Calculated properties

[r2SCAN] MgIn2HfO6 [R-3]: E_f = -2.62 eV atom⁻¹
[SevenNet-l3i5 (machine-learned potential)] BaNiF6 [R-3m], +4.5% biaxial strain in the (0001) plane: volume per atom = 15.0 Å3/atom